Simulation summary

Crystal & Case & Theory & Shortest bond from adsorbate Xe to surface Al [Å] & Shortest bond from adsorbate F to surface Al [Å] \\
\hline
XeF2 adsorbed on bare AlN(10-10) & coverage 1.08 per nm², reacted: split into Xe (on Al) and 2 × F (on Al), 2 Xe-F bonds opened & r2SCAN+rVV10 & 2.96 & 1.67 \\